| compound | case | functional | remark | Zn 1s binding energy shift without final-state effects, relative to the Zn average in the defect-free film [eV] | change in the atom's initial-state Zn 1s binding energy on introducing the defect [eV] |
|---|---|---|---|---|---|
| a-InGaZnO4 obtained at a quenching rate of 3 K ps⁻¹ | Zn atom (bonded to 4 O and 1 H; to 4 O without the defect; 2.00 Å from the defect) at an O vacancy holding one H (charge +1; as H on metal; the missing O was bonded to 1 Ga and 2 Zn; nearest metals Ga at 1.5 Å, Zn at 2.0 Å, Zn at 2.6 Å, Ga at 2.9 Å and Ga at 2.9 Å) | r2SCAN | not checked against measurements; a learned potential made the glass; includes a lasting rearrangement of the glass; without the cell's charged background, about 0.2 eV higher per unit of positive charge; with the core hole its sign may differ | 0.42 | 0.18 |